Simulation summary

| formula | case | functional | remark | ¹⁷O C_Q [MHz] |
|---|---|---|---|---|
| amorphous InGaZnO₄ quenched at 3 K/ps | O atom (bonded to 2 In and 1 Ga; 2.92 Å from the defect) at an O vacancy holding one H (charge -1; as H on metal; the missing O was bonded to 2 In and 1 Ga; nearest metals Ga at 1.5 Å, In at 1.8 Å, In at 2.3 Å, Zn at 3.1 Å and Zn at 3.2 Å) | HSE06 on r²SCAN geometries | such values missed their lab check; a learned potential made the glass; it may ionize in a larger cell; metals trap two of the electrons, and in HSE06 such forms are almost never as stable as charge +1 | 4.29 |